First-principles data

Ag2CuAl4 in Imm2, (110) surface, 11.3 Å film; r²SCAN; surface energy 0.73 J/m²
monoclinic Al2InB2As5 (010) in #8, 5.6 Å thick film; BEEF-vdW (remark: doubtful: it includes the strain energy of another functional's geometry); surface energy 0.66 J/m²
monoclinic Al3Ni7 (010) in #12, 3.6 Å thick film; r²SCAN; surface energy 2.32 J/m²
monoclinic InHBr (010) in #12, 13.1 Å thick film; HSE06 (remark: doubtful: it includes the strain energy of another functional's geometry); surface energy 0.07 J/m²
orthorhombic SnSi3CGe3 (010) in #38, 20.6 Å thick film; PBEsol (remark: doubtful: the cells may differ in a second way, such as a distortion that only some of them made, so their differences needn't come from the stated change); surface energy 0.50 J/m²
cubic SnCoRuMn (110) in #216, 8.6 Å thick film; r²SCAN (remark: doubtful); surface energy 1.74 J/m²
tetragonal InPd7 (100) in #139, 3.9 Å thick film; SG4 (remark: doubtful: it includes the strain energy of another functional's geometry); surface energy 1.83 J/m²
YWN3 in Ama2, (100) surface, 7.5 Å film; TM (remark: doubtful: it includes the strain energy of another functional's geometry); surface energy 1.46 J/m²
rhombohedral Al4InN2P3 (11-20) in #160, 7.3 Å thick film; LDA (remark: doubtful: it includes the strain energy of another functional's geometry); surface energy 0.81 J/m²
tetragonal Ir2CeGe2 (100) in #129, 4.2 Å thick film; PBEsol; surface energy 1.43 J/m²
alpha-VAgO3 (001) in #15, 10.6 Å thick film; r2SCAN+D3(BJ) (remark: doubtful: it includes the strain energy of another functional's geometry); surface energy 0.62 J/m²
tetragonal Ga2AuIrLa (100) in #129, 6.4 Å thick film; r²SCAN; surface energy 1.15 J/m²